Calculated properties

Crystal  System  Theory  Remark  Harmonic vibrational frequency [cm-1]
amorphous SiO2 slab bearing 4.1 OH per square nanometer of surface  band of the Si-O stretch of OH bonded to Hf and Si (one mode per cell) at the reacting site before the step O-H* + O-HfI3* → (O)2HfI2* + HI (earlier: HfI4 binds at O-H and loses I as HI), 1.5 nm² cell  PBEsol  such values missed their lab check in r2SCAN+rVV10; one small patch, and a learned potential made the glass  841